Relaxed structures from a DFT study of interstitial H near the interface of amorphous La2O3 on amorphous SiO2

They can include metastable forms and reference structures, such as a clean host or a free molecule. Learned potentials proposed many of the starting structures, and made any amorphous part.

A periodic cell (HLa72O248Si70, charge -1), relaxed in HSE06:
391
Lattice="11 11 0 -11 11 0 0 0 26.0342" pbc="T T T"
Si 1.362 3.91 0.078
O 5.686 8.148 0.148
La -6.19 10.425 0.055
La 4.855 10.469 0.051
O -5.352 8.086 0.24
Si 1.275 14.861 0.176
O 0.956 8.218 0.284
O 0.953 19.126 0.321
La -9.743 11.851 0.399
O 7.333 10.902 0.529
La 1.27 11.813 0.494
O -3.67 10.866 0.598
La -2.254 3.024 0.793
O 0.106 3.229 0.83
O 9.892 11.447 0.806
La -2.472 14.037 0.796
O 2.73 3.427 0.871
La -0.686 6.503 0.889
O -1.098 11.417 0.856
O 2.685 14.407 0.912
La -0.787 17.489 0.875
O -8.06 10.425 1.036
O 0.043 14.255 1.042
O 2.978 10.437 1.083
La 2.784 7.06 1.401
La 2.73 17.833 1.363
O -4.893 14.33 1.524
O 6.044 14.331 1.623
O -2.14 4.971 2.202
O -2.269 16.014 2.162
La 7.248 9 2.342
O -5.727 10.534 2.431
O 5.368 10.571 2.384
O 0.886 6.202 2.547
La -3.818 9.034 2.471
O -1.502 19.207 2.53
O -1.556 8.315 2.57
O 0.752 16.916 2.59
O -9.843 11.779 2.719
La -4.404 5.367 2.85
O 4.179 5.85 2.906
O 1.256 11.829 2.906
O -2.519 13.124 2.887
O 8.667 13.091 2.873
O 4.21 16.739 2.89
La -4.419 16.359 3.172
La -0.982 11.045 3.306
La 10.061 11.055 3.301
La -4.795 12.55 3.334
O 2.622 19.117 3.328
La 2.946 3.88 3.37
O 2.667 8.335 3.401
La -8.043 10.505 3.398
La 3.078 14.733 3.374
La 3.164 10.619 3.452
La 6.457 12.444 3.458
La -0.75 14.91 3.752
O 6.292 7.659 3.895
O -4.602 7.542 4.046
H -5.676 14.67 3.982
O -7.495 12.831 4.145
O 4.21 13.006 4.108
La 0.149 7.575 4.216
O 7.875 10.288 4.213
La 0.286 18.553 4.154
La -1.305 3.859 4.252
O -3.178 10.349 4.324
O -3.905 4.203 4.624
O 1.092 3.71 4.785
O 1.333 14.525 4.814
O 0.511 20.838 4.777
La -6.948 7.136 4.928
La 3.962 7.199 4.941
O 0.179 9.804 4.948
O -0.796 12.762 4.957
O -0.758 1.624 5.1
O -3.863 16.126 5.376
O -0.653 16.573 5.4
O -4.547 12.852 5.538
La 1.505 1.573 5.618
O 3.583 4.976 5.623
O 3.771 15.908 5.567
O -0.934 5.766 5.666
O 6.586 12.54 5.745
La 1.257 12.437 5.837
La 7.292 8.542 5.932
O -7.917 10.589 6.034
O 2.961 10.637 5.987
O 1.761 7.343 6.064
La -3.613 8.618 6.073
O 1.859 18.305 6.057
La 5.534 14.514 6.246
La -2.553 12.129 6.302
La -5.55 14.751 6.323
La 8.622 11.964 6.601
La 1.439 5.122 6.74
La 1.523 16.063 6.711
O 5.186 8.194 6.828
O -5.729 8.17 6.883
La 1.341 20.406 7.003
La 1.303 9.387 7.068
La -2.234 16.429 7.218
O -3.636 10.436 7.543
O -2.278 18.708 7.52
O -2.236 3.139 7.588
O 7.336 10.228 7.57
O -2.364 14.036 7.635
O 1.487 2.737 7.693
La -6.207 10.521 7.736
O 10.436 10.685 7.728
O -0.393 11.162 7.668
O 1.511 13.755 7.723
La -2.174 5.655 7.758
O -2.187 7.976 7.78
La 4.865 10.473 7.765
O -4.672 4.986 8.079
O -5.987 12.982 8.274
O 5.058 13.038 8.291
O -4.787 15.917 8.306
O -0.121 16.178 8.446
O -0.062 5.285 8.617
O 2.82 9.805 8.68
O -8.238 9.865 8.715
O 2.928 5.406 8.841
O 2.928 16.387 8.803
La -6.164 6.786 9.024
La 4.883 6.788 9.087
La 9.158 9.426 9.066
La -1.752 9.946 9.085
La -0.42 2.939 9.22
La -0.469 13.873 9.177
La -7.811 13.947 9.339
La -3.987 13.925 9.335
La 7.051 13.98 9.284
La 3.168 13.921 9.351
O 5.281 9.123 9.781
O -5.81 9.152 9.817
O -2.076 12.282 10.037
O 8.888 12.475 9.991
O -2.395 4.566 10.148
O -2.337 15.29 10.31
La 1.103 17.071 10.329
La 1.253 6.109 10.436
O 0.311 8.608 10.549
O -0.118 19.263 10.454
O 1.202 3.703 10.723
O 1.15 14.694 10.704
La -8.033 9.83 10.904
La 2.745 9.782 10.896
O -8.313 12.227 10.896
O 2.597 12.199 10.871
O -4.871 6.572 11.097
O 3.267 7.262 11.141
O 3.171 18.257 11.09
O 6.171 6.593 11.175
O -2.468 9.787 11.377
O 8.464 9.809 11.38
O -6.787 14.773 11.511
O 4.181 14.78 11.494
O -4.482 13.287 11.624
O 6.53 13.372 11.572
La -4.575 8.833 11.677
La 6.348 8.87 11.732
La -2.968 5.344 12.131
La 8.569 12.129 12.143
La -2.909 16.323 12.129
La -2.417 12.158 12.218
O -6.094 10.525 12.436
Si -5.596 14.128 12.424
Si 5.386 14.15 12.398
La 2.037 2.594 12.544
O 4.756 10.5 12.459
La 1.996 13.592 12.529
O -0.294 6.269 12.626
La -0.692 8.752 12.608
La -0.751 19.698 12.602
La 4.238 17.081 12.722
O -0.328 17.204 12.66
La 4.321 6.071 12.788
O 0.057 1.462 12.97
O -9.452 9.653 13.014
O 1.53 9.71 13.109
O 0.055 12.471 13.077
O -2.152 3.358 13.223
O 1.985 5.057 13.199
O -4.961 15.4 13.18
O 5.998 15.428 13.164
O 1.974 16.013 13.231
O -2.8 7.592 13.345
O -2.16 14.335 13.287
O -6.408 13.072 13.413
O 4.594 13.069 13.373
O -2.795 18.624 13.397
Si -6.246 11.465 13.713
Si 4.693 11.466 13.719
Si 0.604 5.623 13.812
Si 0.591 16.579 13.837
O -5.303 7.669 13.855
O 5.7 7.685 13.931
O 9.524 10.693 13.94
O -1.482 10.688 13.995
Si -0.378 0.775 14.381
O -7.666 11.153 14.436
Si -8.954 10.153 14.452
Si 2.035 10.2 14.544
O 3.296 11.234 14.518
Si -0.396 11.771 14.475
O -0.229 4.489 14.64
Si -3.862 7.724 14.573
Si 7.151 7.752 14.625
O -4.905 11.335 14.646
O 6.048 11.303 14.626
Si -1.518 3.479 14.689
Si -1.528 14.467 14.749
O -0.22 15.447 14.692
O 0.972 6.82 14.91
O 0.959 17.788 14.919
O -10.122 11.058 15.159
O -1.012 2.032 15.25
O -8.487 8.854 15.321
O 0.846 11.057 15.275
O -1.061 13.017 15.338
O 3.544 6.346 15.421
O 2.533 8.887 15.374
O -3.661 9.124 15.384
O 7.346 9.154 15.437
O 3.541 17.321 15.414
O -2.677 4.084 15.681
O -3.557 6.564 15.672
Si 2.246 7.352 15.74
O -2.684 15.108 15.713
O -3.54 17.598 15.729
Si 2.241 18.326 15.728
Si -4.29 10.503 15.9
Si 6.701 10.541 15.905
O 5.681 15.743 16.187
O -5.32 15.775 16.195
Si -3.721 5.121 16.354
Si -3.721 16.147 16.381
Si 4.264 5.422 16.602
O 7.823 11.472 16.616
Si 4.261 16.387 16.589
O -3.175 11.371 16.695
O -5.533 10.227 16.897
O 3.152 4.303 16.974
O 5.508 10.293 16.97
O 3.159 15.257 16.962
O 2.102 18.312 17.343
O 2.101 7.315 17.355
O 0.961 2.929 17.733
O 1.021 13.814 17.747
O 4.505 6.424 17.848
O 4.491 17.385 17.843
O -3.362 5.173 17.949
Si -2.698 12.143 18.026
Si 8.296 12.183 17.979
O -3.362 16.17 17.975
O -1.1 1.369 18.096
Si 2.385 3.543 18.178
O -1.09 12.3 18.15
O -3.388 13.6 18.153
O 7.575 13.616 18.189
Si 2.411 14.506 18.184
Si 3.35 7.433 18.395
Si -5.816 9.868 18.435
Si 3.346 18.404 18.39
O -7.077 8.885 18.512
O 3.916 8.919 18.506
Si 5.191 9.89 18.491
O -7.625 13.353 18.62
O 3.44 13.376 18.695
Si -0.241 2.569 18.764
Si -0.214 13.52 18.759
Si -2.857 3.961 18.899
O -1.181 14.822 18.857
Si -2.799 14.94 18.861
O -1.238 3.837 18.962
O 6.497 9.149 19.143
O -4.479 9.161 19.058
O -6.19 11.215 19.248
O 4.815 11.214 19.339
O 7.859 11.33 19.259
O 1.977 4.547 19.389
O -3.173 11.37 19.35
O 1.957 15.537 19.357
O 2.89 6.941 19.834
Si -7.247 12.299 19.779
O 2.876 17.919 19.829
Si 3.758 12.305 19.858
Si -3.415 9.938 20.008
Si 7.612 9.952 20.013
O 0.382 2.166 20.211
O -1.967 9.248 20.24
O 0.364 13.18 20.243
O 9.049 9.244 20.257
O -8.571 11.53 20.294
O 2.412 11.55 20.332
O -3.41 4.099 20.413
O -3.279 15.049 20.394
Si 2.517 5.545 20.535
Si 2.485 16.521 20.52
O -6.591 13.175 20.973
O 3.837 4.824 21.102
Si -9.891 12.019 21.108
Si 1.085 12.029 21.14
O 4.377 13.156 21.091
O 3.792 15.795 21.11
O 0.286 8.223 21.188
O 0.029 10.823 21.225
O 0.318 19.226 21.206
O 0.043 21.823 21.222
Si -0.77 9.433 21.339
Si -0.747 20.428 21.35
O -4.197 10.151 21.391
O 6.89 10.299 21.405
O 1.486 5.966 21.719
O 1.447 16.933 21.7
Si -6.576 14.532 21.846
Si 4.352 14.537 21.928
Si -3.588 3.865 21.997
Si -3.505 14.829 21.967
Si 1.321 7.52 22.218
O 2.82 8.174 22.169
Si 1.319 18.476 22.239
O 2.839 19.088 22.213
O -5.087 14.884 22.287
O 5.839 14.901 22.393
O -9.35 12.579 22.527
O -2.969 13.384 22.494
O 7.971 13.417 22.491
O 1.604 12.584 22.572
O -2.886 5.049 22.82
O -1.491 9.414 22.77
O -2.835 16.03 22.794
O -1.459 20.387 22.784
Si -4.734 10.119 22.878
Si 6.283 10.18 22.86
O 4.728 9.769 22.96
O -6.288 9.717 23.05
O -7.424 14.307 23.202
O 3.453 14.355 23.265
Si -7.149 8.384 23.417
Si 3.849 8.459 23.361
O -4.646 11.581 23.548
O 6.331 11.615 23.602
O 4.883 7.281 23.706
O 0.825 7.796 23.724
O -3.878 9.06 23.739
O 7.125 9.089 23.695
O 0.82 18.717 23.749
O -6.094 7.223 23.766
Si -8.505 13.202 23.777
Si 2.415 13.203 23.845
Si -3.483 12.684 23.877
Si 7.524 12.704 23.89
Si -2.303 8.735 23.962
Si 8.687 8.731 23.955
O -2.064 7.162 24.055
O -2.107 18.155 24.078
Si -2.734 5.698 24.296
Si -2.776 16.682 24.272
O 8.773 11.879 24.529
O -2.258 11.899 24.609
O 1.424 3.035 24.674
O 3.036 8.771 24.739
O -10.104 10.274 24.73
O 0.915 10.365 24.726
O -7.975 8.671 24.789
O -7.643 12.306 24.796
O 3.348 12.346 24.843
O 1.298 13.927 24.797
Si 1.335 8.86 24.907
O -4.089 13.747 24.889
O -4.264 16.922 24.908
Si 1.324 19.779 24.943
O -4.186 5.95 25.007
O 6.981 13.751 24.956
Si 5.442 6.883 25.206
O -1.823 4.929 25.327
Si -5.533 6.835 25.267
O -1.898 15.91 25.333
O 9.089 9.341 25.392
O -1.892 9.351 25.391
La 4.864 14.507 25.789
La -6.149 14.621 25.755
O 1.304 5.483 25.945
O 4.388 5.88 25.882
Si -2.235 10.868 25.909
Si 8.772 10.883 25.856
O 1.236 16.42 25.942
O 4.443 16.773 25.91
